First-principles data

The reaction MgI2* → Mg vacancy + MgI2(g) at a top Mg atom (originally bonded to 5 F) on MgF2(110) (1.58 nm² cell) was studied in rev-vdW-DF2//r²SCAN+rVV10 (remark: not checked against measurements; a state may be metastable), where its E_des(etch product) equals 3.05 eV.
the reaction 5 Ti(CH3CH(CH3)O)4(g) + 6 Si2Cl6(g) → Ti5Si3(s) + 9 SiCl4(g) + 20 CH3C(CH3)O(g) + 10 H2(g) was studied in ωB97M-V with measured sublimation enthalpies and rev-vdW-DF2's formation energy of the solid (remark: this method missed its lab check), where its reaction enthalpy at 298 K equals 22.59 eV.
An O atom (bonded to 3 In and 1 Ga; 3.60 Å from the defect) at an O vacancy holding one H (charge -1; as H on metal; the missing O was bonded to 3 Ga; nearest metals Ga at 1.9 Å, Ga at 2.2 Å, Ga at 2.5 Å, Ga at 2.5 Å and Ga at 2.9 Å) in amorphous In-Ga oxide (In:Ga = 1:2) was studied in HSE06 on r²SCAN geometries (remark: such values missed their lab check; a learned potential made the glass; metals trap two of the electrons, and in HSE06 such forms are almost never as stable as charge +1; includes a lasting rearrangement of the glass), where its oxygen-17 quadrupolar coupling C_Q equals 2.98 MHz.
Within PBEsol ΔSCF on r²SCAN+rVV10 geometries, a surface Pt atom (bonded to 9 Pt, and to Si of the adsorbate; 0.1 Å above the adsorbate-free surface's top heavy atom) beside reacted SiH4 (split into SiH (on Pt) and 3 × H (on Pt)) on pristine Pt(111) (θ = 0.94 nm⁻²) (remark: its lab check passed, but had no case like this; other products may be lower) is found to have a Pt 4f7/2 core-level binding energy (CLBE, Fermi-level reference, aligned to one measured peak) of 71.38 eV and a Pt 4f7/2 relative binding energy (substrate line set to zero) of 0.32 eV.
Within r²SCAN+rVV10, a 3-atom Pd cluster on bare wurtzite ZnO(10-10) (lowest flat-lying form) is found to have a minimum intra-cluster Pd-Pd bond length of 2.57 Å, a shortest bond length to surface O of 2.12 Å, a net Bader charge of the cluster of 0.18 e, a net Hirshfeld spin moment of the cluster of 1.8 Bohr magnetons and an adhesion energy of the cluster to the support, without cluster relaxation energy (positive = attractive) of 4.55 eV.
tetragonal (P42/nmc) Hf0.25Zr0.75O2 with Ca on 6.25% of the cation sites and compensating vacancies on 3.12% of the O sites (stress-free, one quasi-random Zr23Hf7Ca2O62 cell) was studied in GGA-PBEsol (remark: the same calculation in r2SCAN+rVV10 missed its lab check; the tetragonal cell is distorted, and is tetragonal only on average), where its mean static dielectric constant at fixed strain equals 35.7, its smallest eigenvalue of the static εr tensor at zero strain change equals 27.8, its intermediate principal component of the static permittivity tensor (clamped) equals 32.1 and its maximum principal static dielectric constant, strain-clamped equals 47.2.
Within HSE06 on r²SCAN+rVV10 geometries, erbium-doped Hf0.5Zr0.5O2 in the polar Pca2_1 phase, Er on 6.25% of cation sites with compensating V_O on 1.56% of O sites ((111) epitaxial film, -2% biaxial strain, alloy modeled by one Hf15Zr15Er2O63 SQS, polarization reversal of 32 formula units along the lowest path found without constraints) (remark: not checked against measurements) is found to have a ferroelectric switching energy barrier of 35.8 meV per formula unit.
Within r²SCAN+rVV10, an O atom (bonded to C and Hf, and to Al of the surface) of intact adsorbed Hf(OiPr)4 on OH-terminated amorphous Al2O3 (7.2 OH nm⁻²) (θ = 0.45 nm⁻²) (remark: one small patch, and a learned potential made the glass; the surface is metastable, as it has a lower form) is found to have a d(O–C) of 1.43 Å, a d(O–Hf) of 2.25 Å, an adsorbate–surface O–Al bond length of 1.84 Å and a z coordinate relative to the highest non-hydrogen atom of the slab without adsorbate of 0.0 Å.
A N interstitial defect paired with a vacant Si site (N_{i}–Va_{Si}) in TiSi2 (space group Cmcm) (Si vacancy (4c, nearest neighbour Si at 2.38 Å)) was studied in r²SCAN (remark: not checked against measurements), where its E_f − E_f,min for N sites, Ti-rich limit bounded by zero native defect formation energy equals 0.00 eV, its E_f − E_f,min for N sites, Si-rich limit bounded by zero native defect formation energy equals 1.53 eV and its formation energy relative to the most stable N site, at the midpoint of the chemical potential range equals 0.00 eV.
Within rev-vdW-DF2, the reaction HfCp2Cl2* + SiCl3* → HfCp2Cl* + SiCl4* on Si-terminated HfSi(210) (axes b < c < a) (remark: this method missed its lab check; only an estimate, as no saddle converged; further bonds break past the saddle; the top lies below the separated reactants or products) is found to have an activation barrier with respect to the separately adsorbed reactants of 1.41 eV.
the ligand-loss step (cyclo[CCHCHCHCH])Ir(COD)(ad) → cyclo[CCHCHCHCH](ad) + Ir(COD)(ad) on the (100) facet of Ir (cod: 1,5-cyclooctadiene) was studied in optB88-vdW//rev-vdW-DF2 (remark: this method puts whole depositions too far uphill; an adsorbate's ring lies on the surface, and has nearly left its metal), where its reaction energy E_rxn, non-interacting separate adsorbates equals 0.23 eV.
Within r²SCAN+rVV10//rev-vdW-DF2, the splitting of surface-bound Ta(HI)NI3 into surface-bound TaNI3 and HI on the nitrogen-terminated (10-11) face of the epsilon phase of TaN (remark: the same calculation in rev-vdW-DF2 missed its lab check; only an estimate, as no saddle converged) is found to have a forward barrier Ea,fwd, referenced to the adsorbed reactant of 0.66 eV.